(101) surface of α-cristobalite SiO<sub>2</sub> with a single-silanol density of 4.9 nm⁻², etch step (*O)3SiCl + HCl(g) + H2O(g) → (*O)2SiCl2 + *OH + H2O(g) (HCl breaking the Si-O back bond, with H2O as the proton's relay), in-plane cell area of 1.63 nm² | HSE06-D3(BJ)//r2SCAN+rVV10 with a CCSD(T) cluster correction (remark: r2SCAN+rVV10 missed its lab check on barriers; a higher saddle may lie on the way; a lower path may exist; a proton is already shared or passed in the adsorbed state) | activation energy E<sub>a</sub> with respect to the adsorbed reactant state 2.31 eV
Si(110), with one H on each top Si atom, etch step (*Si)(*SiH)SiF2 + HF(g) + NH3(g) → (*SiH)SiF3 + *SiH + NH3(g) (HF breaking the Si-Si back bond, with NH3 as the proton's relay; once the site has reacted with 1 HF), 1.25 nm² cell | HSE06-D3(BJ)//r2SCAN+rVV10 with a ωB97M-V cluster correction (remark: r2SCAN+rVV10 missed its lab check on barriers) | reaction barrier with an intermediate as the reference 0.22 eV | relative TS energy (separated reactants = 0) -0.74 eV
β-Si<sub>3</sub>N<sub>4</sub>(0001) with a mixed termination of 6.0 NH<sub>2</sub> nm⁻² and 6.0 NH nm⁻², etch step (*N)2(*NH)SiF + HF(g) → (*N)2SiF2···*NH2 (HF adding across the Si-N back bond (to *NH); biaxially strained by +4%), in-plane cell area of 1.62 nm² | HSE06-D3(BJ)//r2SCAN+rVV10 with a ωB97M-V cluster correction (remark: r2SCAN+rVV10 missed its lab check on barriers; a higher saddle may lie on the way) | activation energy E<sub>a</sub> with respect to the adsorbed reactant state 1.37 eV
bare AlN(10-10) slab, etch step CF4(g) → CF2 (on 1 N) + 2 F (each on 1 Al), with the surface's Al-N formed, and Al-N parted (CF4 breaking its C-F bond), in-plane cell area of 0.93 nm² | RPBE//r2SCAN+rVV10 (remark: not checked against measurements; a lower path may exist; crowded by its periodic images) | activation energy E<sub>a</sub> with respect to the adsorbed reactant state 0.89 eV | relative TS energy (separated reactants = 0) 1.06 eV | reverse activation barrier 5.57 eV | overall activation energy (maximum energy increase from any state to any subsequent state) 1.06 eV